Calculated properties

Task: estimate the rigid-ion Morse (force field) result for BaSrAl4O8 (space group P1) (remark: doubtful: the cell and its end members may not have kept one structure).
Answer: ΔE_mix vs. C2 SrAl2O4 and C2 BaAl2O4 3.373 meV/atom